Relaxed structures from a DFT study of a neutral As atom on Si's site in clean Si(001)-2×1, strained by +1.5% in its plane

They can include metastable forms, forms that only their symmetry keeps from distorting, and reference structures, such as a clean host or a free molecule. Many lattices were held, and may come from another functional. Learned potentials proposed many of the starting structures, and made any amorphous part.

A slab (1 As, 32 H and 223 Si atoms, net moment 1 μB), relaxed in r2SCAN+rVV10 with the first 64 atoms held:
256
Lattice="15.6054 0 0 0 15.6054 0 0 0 30" pbc="T T F"
H 1.144 1.951 6
H 2.758 1.951 6
H 5.045 1.951 6
H 6.659 1.951 6
H 8.946 1.951 6
H 10.56 1.951 6
H 12.848 1.951 6
H 14.462 1.951 6
H 1.144 5.852 6
H 2.758 5.852 6
H 5.045 5.852 6
H 6.659 5.852 6
H 8.946 5.852 6
H 10.56 5.852 6
H 12.848 5.852 6
H 14.462 5.852 6
H 1.144 9.753 6
H 2.758 9.753 6
H 5.045 9.753 6
H 6.659 9.753 6
H 8.946 9.753 6
H 10.56 9.753 6
H 12.848 9.753 6
H 14.462 9.753 6
H 1.144 13.655 6
H 2.758 13.655 6
H 5.045 13.655 6
H 6.659 13.655 6
H 8.946 13.655 6
H 10.56 13.655 6
H 12.848 13.655 6
H 14.462 13.655 6
Si 0 1.951 6.955
Si 3.901 1.951 6.955
Si 7.803 1.951 6.955
Si 11.704 1.951 6.955
Si 0 5.852 6.955
Si 3.901 5.852 6.955
Si 7.803 5.852 6.955
Si 11.704 5.852 6.955
Si 0 9.753 6.955
Si 3.901 9.753 6.955
Si 7.803 9.753 6.955
Si 11.704 9.753 6.955
Si 0 13.655 6.955
Si 3.901 13.655 6.955
Si 7.803 13.655 6.955
Si 11.704 13.655 6.955
Si 0 0 8.3
Si 3.901 0 8.3
Si 7.803 0 8.3
Si 11.704 0 8.3
Si 0 3.901 8.3
Si 3.901 3.901 8.3
Si 7.803 3.901 8.3
Si 11.704 3.901 8.3
Si 0 7.803 8.3
Si 3.901 7.803 8.3
Si 7.803 7.803 8.3
Si 11.704 7.803 8.3
Si 0 11.704 8.3
Si 3.901 11.704 8.3
Si 7.803 11.704 8.3
Si 11.704 11.704 8.3
Si 1.951 -0.001 9.639
Si 5.852 -0.001 9.647
Si 9.754 -0.001 9.639
Si 13.655 -0.001 9.647
Si 1.951 3.9 9.639
Si 5.852 3.9 9.647
Si 9.753 3.901 9.638
Si 13.655 3.9 9.647
Si 1.951 7.802 9.639
Si 5.852 7.802 9.648
Si 9.754 7.802 9.639
Si 13.655 7.802 9.647
Si 1.95 11.704 9.639
Si 5.852 11.703 9.647
Si 9.753 11.704 9.639
Si 13.655 11.703 9.647
Si 1.952 1.949 10.978
Si 5.853 1.95 10.994
Si 9.754 1.95 10.978
Si 13.656 1.949 10.994
Si 1.951 5.851 10.978
Si 5.852 5.851 10.994
Si 9.754 5.851 10.978
Si 13.655 5.851 10.994
Si 1.95 9.753 10.979
Si 5.852 9.753 10.995
Si 9.753 9.753 10.978
Si 13.654 9.752 10.994
Si 1.95 13.654 10.98
Si 5.853 13.654 10.994
Si 9.754 13.654 10.978
Si 13.655 13.654 10.994
Si 0.01 1.949 12.329
Si 3.893 1.948 12.329
Si 7.814 1.948 12.329
Si 11.696 1.949 12.329
Si 0.009 5.85 12.329
Si 3.892 5.849 12.33
Si 7.813 5.85 12.329
Si 11.695 5.85 12.329
Si 0.008 9.752 12.33
Si 3.892 9.753 12.33
Si 7.812 9.751 12.33
Si 11.694 9.753 12.33
Si 0.009 13.653 12.331
Si 3.893 13.654 12.33
Si 7.813 13.653 12.33
Si 11.695 13.653 12.33
Si 0.013 -0.001 13.674
Si 11.689 -0.001 13.673
Si 0.016 3.899 13.673
Si 3.892 3.898 13.673
Si 7.822 3.898 13.672
Si 11.696 3.899 13.674
Si 0.009 7.801 13.673
Si 3.884 7.801 13.671
Si 7.812 7.8 13.673
Si 11.686 7.801 13.671
Si 0.014 11.701 13.675
Si 3.891 11.704 13.674
Si 7.82 11.702 13.673
Si 11.694 11.703 13.675
Si 3.889 15.604 13.674
Si 7.816 15.603 13.675
Si 13.653 -0.001 14.986
Si 1.954 3.897 15.044
Si 5.859 3.895 14.986
Si 9.759 3.897 15.046
Si 13.66 3.898 14.991
Si 1.946 7.801 15.044
Si 5.846 7.8 14.987
Si 9.749 7.8 15.045
Si 13.648 7.8 14.986
Si 1.953 11.704 15.045
Si 5.857 11.704 14.987
Si 9.758 11.703 15.046
Si 13.657 11.701 14.994
Si 1.951 15.603 15.045
Si 5.852 15.602 14.992
Si 9.753 15.602 15.046
Si 5.86 1.948 16.324
Si 13.658 1.946 16.323
Si 5.85 5.845 16.315
Si 13.653 5.851 16.32
Si 13.649 9.746 16.324
Si 5.849 9.753 16.316
Si 5.859 13.652 16.324
Si 13.657 13.657 16.321
Si 1.955 1.947 16.4
Si 9.759 1.947 16.402
Si 1.949 5.849 16.396
Si 9.753 5.849 16.398
Si 1.947 9.752 16.397
Si 9.75 9.751 16.398
Si 1.955 13.654 16.4
Si 9.758 13.653 16.402
Si 3.948 1.949 17.703
Si 7.77 1.945 17.71
Si 11.75 1.943 17.707
Si 15.569 1.944 17.703
Si 3.942 5.848 17.698
Si 7.758 5.847 17.697
Si 11.743 5.849 17.704
Si 15.563 5.851 17.7
Si 11.738 9.749 17.708
Si 3.94 9.757 17.697
Si 7.757 9.756 17.697
Si 15.561 9.75 17.702
Si 3.948 13.651 17.703
Si 7.768 13.654 17.709
Si 11.751 13.658 17.704
Si 15.567 13.659 17.701
Si 3.94 3.901 19.046
Si 7.738 3.902 19.046
Si 11.75 3.897 19.044
Si 15.535 3.897 19.037
Si 3.971 7.802 19.03
Si 7.752 7.801 19.029
Si 15.567 7.799 19.047
Si 3.943 11.702 19.049
Si 7.732 11.699 19.048
Si 11.747 11.706 19.04
Si 15.532 11.706 19.035
Si 3.986 15.603 19.042
Si 11.766 7.795 19.054
Si 7.777 15.602 19.059
Si 11.781 15.603 19.058
Si 15.572 15.604 19.056
Si 1.925 3.898 20.264
Si 9.742 3.88 20.272
Si 1.979 7.803 20.262
Si 9.747 7.803 20.268
Si 1.923 11.705 20.258
Si 9.741 11.702 20.264
Si 1.989 15.603 20.265
Si 9.787 15.603 20.293
Si 13.681 -0.001 20.521
Si 5.835 3.883 20.505
Si 13.641 3.886 20.498
Si 5.867 7.822 20.489
Si 13.672 7.797 20.505
Si 5.832 11.7 20.512
Si 13.637 11.711 20.494
Si 5.88 15.604 20.507
Si 1.957 1.948 21.578
Si 9.764 1.943 21.606
Si 9.76 5.843 21.551
Si 1.96 5.852 21.57
Si 1.954 9.755 21.57
Si 9.705 9.755 21.569
Si 9.744 13.642 21.592
Si 1.952 13.652 21.575
Si 5.814 5.861 21.849
Si 5.86 1.941 21.905
Si 13.657 1.953 21.911
Si 13.679 5.837 21.878
Si 5.859 9.751 21.906
Si 13.684 9.758 21.875
Si 13.659 13.647 21.904
Si 5.85 13.654 21.896
Si 3.788 1.845 23.112
Si 11.584 1.89 23.115
Si 0.128 2.052 23.113
Si 7.924 2.069 23.118
Si 0.134 5.741 23.113
As 7.929 5.828 23.093
Si 11.606 5.798 23.094
Si 3.781 5.952 23.124
Si 3.782 9.654 23.103
Si 7.932 9.747 23.11
Si 11.607 9.765 23.067
Si 0.133 9.859 23.112
Si 0.125 13.549 23.112
Si 7.911 13.556 23.113
Si 11.587 13.749 23.116
Si 3.782 13.755 23.11
Si 8.773 0.014 23.829
Si 2.911 3.892 23.842
Si 0.998 7.8 23.831
Si 10.624 7.788 23.818
Si 2.906 11.705 23.833
Si 10.628 11.743 23.83
Si 1.001 15.603 23.834
Si 10.737 3.863 24.063
Si 11 0.009 24.446
Si 0.685 3.896 24.529
Si 3.22 7.81 24.517
Si 8.396 7.815 24.463
Si 0.681 11.705 24.529
Si 8.419 11.661 24.473
Si 3.226 15.602 24.521
Si 8.403 3.912 24.606
